Simulation summary

SnHg3Mg4S6Te2 (No. 107) | r2SCAN meta-GGA | DOS within ~0.4 eV of EF 0.140 states/eV per atom | Hg2Mg2S3Te–Sn2Mg2S3Te mixing energy (P4mm endmembers as reference) 17.54 meV per atom
LaCoPdP2 (No. 67) | r2SCAN meta-GGA | DOS within ~0.4 eV of EF 0.422 states/eV per atom
Ru2FeAl (No. 166), Hf_Fe, 1 in 8 | DFT (PBEsol) | DOS within ~0.4 eV of EF 0.676 states/eV per atom | spin polarization near EF 3.08 % | total spin moment ms of the cell 3.1 μ_B | maximum local spin moment 2.721 μ_B
TiSi4TaC6 (No. 156), P_Si (site 1 of 4), 1 in 16 | r²SCAN+SOC | DOS within ~0.4 eV of EF 0.161 states/eV per atom
Mg3Au2In (No. 26), neutral V_In, 24-atom cell | v2-sregTM | DOS within ~0.4 eV of EF 0.337 states/eV per atom
Sc6ZnSb2 (P-62m), neutral Zn-on-Sb antisite, 27-atom cell | DFT (PBEsol) | DOS within ~0.4 eV of EF 1.382 states/eV per atom
Pd2B (Pnnm), Cu substituting for Pd, 1 in 16 | DFT (PBEsol) | DOS within ~0.4 eV of EF 0.262 states/eV per atom
V3P (No. 223), As_P, 1 in 8 | DFT-LDA | DOS within ~0.4 eV of EF 0.823 states/eV per atom
Sc6As5Se (No. 12) | HISS | DOS within ~0.4 eV of EF 0.150 states/eV per atom
La2Au4GaSi3 (P-4m2), neutral La-on-Au antisite (site 1 of 3), 30-atom cell | r2SCAN meta-GGA | DOS within ~0.4 eV of EF 0.349 states/eV per atom
Y2PdAg (No. 123), neutral C_i, 32-atom cell | r²SCAN+SOC | DOS within ~0.4 eV of EF 0.631 states/eV per atom
MoPt6Ni5 (No. 65), neutral Pt_Ni (site 3 of 3), 36-atom cell | r²SCAN+rVV10 | DOS within ~0.4 eV of EF 0.925 states/eV per atom | spin polarization near EF -40.30 % | total spin moment ms of the cell 12.04 μ_B | maximum local spin moment 0.880 μ_B
SrPdGe3 (No. 42) | MS-PBEl | DOS within ~0.4 eV of EF 0.334 states/eV per atom
FePt2Ni (No. 123), Co_Fe, 25% Co | r2SCAN meta-GGA | DOS within ~0.4 eV of EF 0.624 states/eV per atom | spin polarization near EF -52.39 % | total spin moment ms of the cell 18.67 μ_B | maximum local spin moment 3.389 μ_B
Zr2CrZn (No. 123), Ni_Cr, 1 in 8 | BEEF-vdW | DOS within ~0.4 eV of EF 1.001 states/eV per atom | spin polarization near EF -31.41 % | total spin moment ms of the cell 10.88 μ_B | maximum local spin moment 2.299 μ_B
YRu4P12 (No. 204), Cl_P, 1 in 24 | HISS | DOS within ~0.4 eV of EF 0.074 states/eV per atom
NbRu2Fe (No. 225) | DFT-LDA | DOS within ~0.4 eV of EF 0.858 states/eV per atom | spin polarization near EF -26.37 % | maximum local spin moment 3.085 μ_B
GdCoC (No. 131), Y_Gd, 25% Y | r2SCAN meta-GGA | DOS within ~0.4 eV of EF 0.472 states/eV per atom | spin polarization near EF -27.50 % | total spin moment ms of the cell 25.12 μ_B | maximum local spin moment 6.959 μ_B
Ti2Pt2Cu2InAl (P-4m2) | DFT-LDA | DOS within ~0.4 eV of EF 0.455 states/eV per atom
La8Al2Ge (C2/m) | DFT (PBEsol) | DOS within ~0.4 eV of EF 1.097 states/eV per atom
IrPt3Sb8 (No. 148), Bi_Sb (next to 3 Pt and 1 Sb), 6.25% Bi | r2SCAN meta-GGA | DOS within ~0.4 eV of EF 0.377 states/eV per atom
Pd3NiSe6 (R3), Br substituting for Se (site 1 of 2), 1 in 24 | DFT-LDA (remark: doubtful) | DOS within ~0.4 eV of EF 0.520 states/eV per atom
Pd3SeSTe4 (No. 8) | HSEsol | DOS within ~0.4 eV of EF 0.356 states/eV per atom
Mo2N (Pmmn), neutral Mo vacancy (14-fold site), 24-atom cell | r2SCAN meta-GGA | DOS within ~0.4 eV of EF 0.482 states/eV per atom
Ru4Pt2CoNiAl8 (No. 139) | PBEsol+SOC | DOS within ~0.4 eV of EF 0.388 states/eV per atom | maximum local spin moment 0.560 μ_B | magnitude of the largest atomic orbital magnetic moment 0.029 μ_B | Ru2PtCoAl4–Ru2PtNiAl4 mixing energy (P4/mmm endmembers as reference) -1.577 meV per atom
Ti5Sn3 (No. 193) | HSE06 hybrid DFT | DOS within ~0.4 eV of EF 0.513 states/eV per atom
Co4GaSe8 (No. 216) | HSEsol | DOS within ~0.4 eV of EF 0.317 states/eV per atom
Ti2Zr2MoC5 (R3m) | HSE06 hybrid DFT | DOS within ~0.4 eV of EF 0.179 states/eV per atom
NaCl-type CdSe, I_Se, 1 in 16 | DFT (PBEsol) | DOS within ~0.4 eV of EF 0.087 states/eV per atom
ordered Zr0.5Ti0.5N (No. 164), neutral Ti_Zr (site 2 of 2), 48-atom cell | vdW-DF3-opt1 | DOS within ~0.4 eV of EF 0.392 states/eV per atom
HfNb2AlC2 (No. 194), neutral O_i, 48-atom cell | N12 | DOS within ~0.4 eV of EF 0.326 states/eV per atom
Ti2CF2, sheet | r²SCAN+D3(BJ)-ATM | DOS within ~0.4 eV of EF 0.326 states/eV per atom